DFT results

Calculations on Ru2Ga2Al [I4/mmm] with DFT (r2SCAN) yield a shear modulus of 93 GPa and a Young's modulus of 240 GPa.
Calculations on CaCd5As2Cl6 [P-3m1, no. 164] with r²SCAN+rVV10 yield a shear modulus of 12 GPa and a Young's modulus of 32 GPa.
Calculations on Ac2ScN3 [C2/c] with DFT (r2SCAN) yield a shear modulus of 45 GPa and a Young's modulus of 117 GPa.
With DFT (r2SCAN), we obtain for Mn3Fe3SiBP [P-6] a shear modulus of 108 GPa and a Young's modulus of 270 GPa.
Calculations on SmI3 [Cmcm, no. 63] with r²SCAN+rVV10 yield a shear modulus of 12 GPa and a Young's modulus of 31 GPa.
With r²SCAN+rVV10, we obtain for CsK2Sc9Te12 [P-31m, no. 162] a shear modulus of 25 GPa and a Young's modulus of 63 GPa.
With DFT (r2SCAN), we obtain for NdCoSi2 [Cmcm, no. 63] a shear modulus of 67 GPa and a Young's modulus of 171 GPa.
Calculations on Zn2Ga2S5 [P1] with DFT (r2SCAN) yield a shear modulus of 30 GPa and a Young's modulus of 76 GPa.
Calculations on NiNbF8 [P-1] with r²SCAN+rVV10 yield a shear modulus of 20 GPa and a Young's modulus of 48 GPa.
With DFT (r2SCAN), we obtain for CuZn10Ga3Al4TaV5N24 [P1, no. 1] a shear modulus of 78 GPa and a Young's modulus of 204 GPa.
Calculations on AgPt4Te4 [P-3m1, no. 164] with r²SCAN+D4 yield a shear modulus of 27 GPa and a Young's modulus of 71 GPa.
With DFT (r2SCAN), we obtain for Ti8C7 [P-1, no. 2] a shear modulus of 181 GPa and a Young's modulus of 428 GPa.
Calculations on LaZrGe2 [P21/m] with r²SCAN+rVV10 yield a shear modulus of 50 GPa and a Young's modulus of 127 GPa.
Calculations on Sc4Hf3WN8 [R-3m, no. 166] with DFT (PBEsol) yield a shear modulus of 179 GPa and a Young's modulus of 437 GPa.
With DFT (r2SCAN), we obtain for Y5SiSe4 [Immm, no. 71] a shear modulus of 47 GPa and a Young's modulus of 118 GPa.
With r²SCAN+rVV10, we obtain for Bi2Se2S [R-3m] a shear modulus of 21 GPa and a Young's modulus of 52 GPa.